* Ca2Gd3Si3O13 (space group P63/m): HSE06 hybrid DFT calculated bandgap 1.44 eV
* La6YBiO12 (space group R-3): HSE06 hybrid DFT calculated bandgap 4.15 eV